r²SCAN gives interstitial H in amorphous InGaZnO4 of low density (5.53 g/cm³) (mean over samples) (remark: a learned potential made the glass; not checked against measurements; the RPA puts such levels lower in energy; some of its traps are shallow in r2SCAN, and may ionise in a larger cell) a (+1/-1) charge transition level below the conduction band minimum, between the most stable site of each charge state of -0.56 eV. r²SCAN gives the F dopant at the O site of amorphous Ga-Zn-O with cation ratio Ga:Zn = 1:5 (at the oxygen site with four zinc nearest neighbours at 1.96, 2.00, 2.02 and 2.03 Å prior to defect formation) (remark: a learned potential made the glass; not checked against measurements; one site in one model; the ion has left its site, so it's more like an interstitial near a neutral vacancy; in a larger cell the conduction band may take its electrons) a (+1/−1) CTL below the CBM of -0.73 eV. HSE06 gives V_O in amorphous In-Ga-O (In:Ga = 1:5 at. ratio) (model 6 (180 atoms/cell)) (remark: a learned potential made the glass; not checked against measurements; the RPA puts such levels lower in energy; corrected for the glass's own relaxation) a (+2/0) charge transition level below the conduction band minimum, between the most stable site of each charge state of 0.22 eV. HSE06 gives the N dopant at the O site of amorphous In-Zn-O with cation ratio In:Zn = 1:1 (at the oxygen site with four indium nearest neighbours at 2.08, 2.09, 2.26 and 2.33 Å prior to defect formation) (remark: a learned potential made the glass; not checked against measurements, and a related check on crystals missed; a single hole may be bound too weakly; one site in one model; includes a lasting rearrangement of the glass) a (0/−1) CTL below the CBM of 0.67 eV and an acceptor ionization energy (0/−1) of 1.27 eV. HSE06 predicts that a substitutional nitrogen impurity (N_O) in amorphous In-Ga-Zn-O of composition In:Ga:Zn = 3:1:2 (original O-site coordination: 1 Ga + 3 In at 1.95, 2.08, 2.19 and 2.27 Å, respectively) (remark: a learned potential made the glass; not checked against measurements, and a related check on crystals missed; the RPA puts such levels lower in energy; one site in one model) has a (+1/−1) CTL below the CBM of 0.56 eV. rev-vdW-DF2 gives In atom occupying the N lattice site of a freestanding h-BN single layer (remark: the conduction band edge is a weakly bound state; such values missed their lab check) a donor ionization energy (+1/0) of 3.42 eV and a (0/−1) CTL below the CBM of 0.35 eV. HSE06 (relaxed in HSE06) predicts that N on O's site in amorphous In-Ga-Zn oxide (In:Ga:Zn = 2:1:1) (at an O site originally bonded to Zn at 1.92 Å, Zn at 2.02 Å, In at 2.09 Å, In at 2.15 Å) (remark: a learned potential made the glass; not checked against measurements, and a related check on crystals missed; one site in one model) has a donor ionization energy (+1/0) of 0.62 eV, a (0/−1) CTL below the CBM of 1.13 eV, a (+1/−1) CTL above the VBM of 1.40 eV, a (+1/0) CTL above the VBM of 1.66 eV and an acceptor ionization energy (0/−1) of 1.15 eV. HSE06 (relaxed in HSE06) predicts that the Cl dopant at the O site of amorphous In-Zn-O with cation ratio In:Zn = 2:1 (in place of an O atom that was bonded to two Zn (2.07, 2.10 Å) and two In (2.17, 2.32 Å)) (remark: a learned potential made the glass; not checked against measurements; one site in one model; includes a lasting rearrangement of the glass) has a (+1/−1) CTL below the CBM of -1.58 eV.